First-principles data

r2SCAN+rVV10 run on monoclinic (P21/c) Hf0.5Zr0.5O2 with Mg on 3.12% of the cation sites and compensating vacancies on 1.56% of the O sites, clamped to the polar phase's (111) plane at -2% biaxial strain, in its own lowest orientation, one quasi-random Zr16Hf15MgO63 cell (remark: the monoclinic phase is strongly distorted) finished: effective coordination number around Mg = 5.4, average first-shell bond length of Mg = 2.092 Å, effective coordination number around Hf = 6.4, average first-shell bond length of Hf = 2.110 Å, effective coordination number around Zr = 6.3, average first-shell bond length of Zr = 2.125 Å
LAK on r2SCAN geometries run on amorphous oxide with a metal composition of In:Ga:Zn = 5:1:6, In atom (bonded to 5 O; 2.68 Å from the defect) at interstitial H (charge +1; as a hydroxyl; nearest metals Zn at 2.5 Å, Zn at 2.6 Å, In at 2.7 Å, In at 3.0 Å and Zn at 3.3 Å) (remark: such values missed their lab check, which had only other elements; a learned potential made the glass) finished: ¹¹⁵In nuclear quadrupole coupling constant (C_Q) = 312 MHz
a mean-field microkinetic model on optB88-vdW//rev-vdW-DF2 (worse than guessing on published processes) run on thermal ALD of CuAl2 on Al-terminated θ-CuAl2(001) from Cu(hfac)(vtms), then Al(CH3CH(CH2)CH3)3, doses: 10 Pa for 2 s then 100 Pa for 10 s, with 5 s purges, hfac: hexafluoroacetylacetonate, vtms: vinyltrimethylsilane, SiC5H12 (remark: this model missed its lab check; the model has no sink for the precursor's carbon, so any that stays limits growth; saturation is unsure, as dense layers rebuild the surface; no growth of CuAl2, with solid Al2O3 favoured; that may be false, as this functional puts deposition too far uphill; the co-reactant alone keeps depositing its own metal) finished: net Al atom uptake per ALD cycle at 100 °C = 0.00 atoms/nm², net Cu atom uptake per ALD cycle at 100 °C = 0.00 atoms/nm², net Al atom uptake per ALD cycle at 200 °C = 0.00 atoms/nm², net Cu atom uptake per ALD cycle at 200 °C = 0.00 atoms/nm²
HISS run on monoclinic HfO₂, zirconium atom occupying a hafnium lattice site neighboring an oxygen-site vacancy (ZrHf–VO), O site with Hf coordination number 3 and average bond distance 2.08 Å, supercell moment 0 μB for charge +2, 1 μB for charge +1 (remark: such values missed their lab check) finished: reorganisation energy λ for q = +2, starting at the q = +1 equilibrium geometry = 1.30 eV, Huang-Rhys parameter for charge state +2, from the relaxed geometry of charge state +1 = 39, ħΩ (charge +2, +2/+1 configuration coordinate) = 29 meV, reorganisation energy λ for q = +1, starting at the q = +2 equilibrium geometry = 1.28 eV, Huang-Rhys parameter for charge state +1, from the relaxed geometry of charge state +2 = 38, ħΩ (charge +1, +2/+1 configuration coordinate) = 29 meV
DD-PBE0 on HSE06 geometries run on Si, substitutional gold dopant neighboring an interstitial fluorine atom (Au_Si–Fᵢ), charge -1, spin 1/2, about Cs symmetry, nucleus: Si with 3 Si at 2.32 to 2.36 Å and 1 Au at 2.43 Å, with the most spin (remark: sensitive to the k-mesh) finished: N↑ − N↓ in the atom's Voronoi cell = 0.233 electrons
RPBE run on a regular In-O bond near the interface of amorphous Al2O3 on amorphous In3GaZn2O8, 3.3 Å into the amorphous In3GaZn2O8 from interface 2, total charge 0, reaction: among the atoms of In-O + HF, a step that breaks Zn-O and O-H and forms Zn-O, Zn-O and O-H (remark: one path at one site in one model; not checked against measurements) finished: relative energy of the initial state (zero: separated neutral site and HF gas molecule) = -0.05 eV, ΔEFS vs. neutral site + HF(g) = -0.22 eV
DFT (r2SCAN) run on O₂ as a molecular interstitial in an amorphous oxide with cation composition In:Ga = 1:2, void-adjacent site whose q = 0 configuration is triplet O₂ with neither O metal-bound (remark: a learned potential made the glass; not checked against measurements, and a related check on crystals missed; one site in one model) finished: effective electron–electron correlation energy U = 0.67 eV
HSE06 on r2SCAN+rVV10 geometries run on B-doped layered hexagonal AlN (4.17% of cation sites, layers held flat), in-plane cell vectors of the wurtzite phase's (0001) plane scaled by -3% biaxial strain, one special quasi-random Al₄₆B₂N₄₈ cell (remark: this method missed its lab check) finished: computed bandgap (counting any defect levels) = 5.18 eV
rev-vdW-DF2 on r2SCAN+rVV10 geometries run on glassy SiO₂, reaction Si-O + H2O → Si-OH + H-O of one molecule with one Si-O bond, 3-bond average, typical sites (remark: the same calculation in r2SCAN+rVV10 missed its lab check on reaction energies; a learned potential made the glass) finished: E(product) − E(empty glass) − E(free molecule) = 0.52 eV
hybrid DFT (HSE06) run on hydrogen interstitial near the heterointerface of an amorphous SiO₂ film on amorphous InGaZnO₄, 1.9 Å inside a-InGaZnO₄ from interface 2, O coordination number 1 (q = +1) and 1 (q = -1) (remark: one site in one model; one charge is only metastable; the glass itself may hold the carrier; the H stays a proton, with its electrons on the stack's own atoms; this method missed its lab check) finished: +1/-1 trap level above the valence band edge of amorphous InGaZnO₄ = 3.25 eV, separation between the amorphous InGaZnO₄ conduction-band edge and the +1/-1 trap level, EC − Et = -0.63 eV, +1/-1 trap level above the valence band edge of amorphous SiO₂ = 4.42 eV, separation between the amorphous SiO₂ conduction-band edge and the +1/-1 trap level, EC − Et = 3.06 eV
DFT (r2SCAN) run on beta-Si3N4 in P63/m, interstitial C, net spin 0 μB at charge +2 and 1 μB at charge +1 (remark: such barriers missed their lab check, and real ones can be far lower) finished: height of the crossing point above the initial-state minimum in the configuration coordinate diagram, hole capture at q = +1 = 0.21 eV, non-radiative hole-capture barrier by Marcus theory, starting from charge state +1 = 0.17 eV
r2SCAN+rVV10 run on H₂O adsorbed on bare Ti-terminated TiN(111), molecular adsorption, coverage 1.08 nm⁻² (remark: the slab's magnetism is unchecked; the slab's magnetism is probably much exaggerated; at best metastable, as a reacted form is lower in r2SCAN+rVV10) finished: surface deformation energy = 0.04 eV, adsorbate deformation energy = 0.01 eV, interaction energy between the distorted adsorbate and distorted surface = -0.94 eV, Ec^nl contribution to E_ads = -0.12 eV, ZPE change on adsorption = 0.06 eV, maximum harmonic frequency of the adsorbate = 3683 1/cm
rev-vdW-DF2 run on CH₃NH(a) → CH₂NH(a) + H(a) on the Al-terminated (110) face of Al₃Ti finished: stretched C-H bond length in the TS geometry (bond breaking) = 1.61 Å, TS imaginary mode frequency with a frozen slab (absolute value) = 987 1/cm, q_Bader(ads) at the TS = -1.80 e, ΔZPE‡ (forward) = -0.19 eV
r2SCAN+rVV10 run on cubic (zinc blende) AlN with 8.33% cation substitution by Be and 8.33% anion substitution by O, fully relaxed, single Al₄₄Be₄N₄₄O₄ SQS (remark: not checked against measurements) finished: lattice parameter a = 4.337 Å
HSE06 ΔSCF on r2SCAN geometries run on a-InZnO (In:Zn = 1:2), hydroxyl's O at interstitial H (charge -1; with two electrons trapped on metals) (remark: a learned potential made the glass; without the cell's charged background, about 0.2 eV higher per unit of positive charge; most sites may ionize in a larger cell; some sites include a lasting rearrangement of the glass; most sites are probably less stable than at charge +1) finished: average O 1s binding energy shift of 8 sites with respect to the O average in the defect-free film = 1.15 eV, minimum ΔEB(O 1s) over 8 sites, referenced to the mean for O in the defect-free film = 0.55 eV, O 1s binding energy minus its mean over O atoms in the defect-free film, highest of 8 sites = 2.12 eV
optB88-vdW//rev-vdW-DF2 run on *BF₂ → *BF + *F over Ru(0001) (remark: not checked against measurements) finished: reaction energy for separately adsorbed reactants and products = 0.19 eV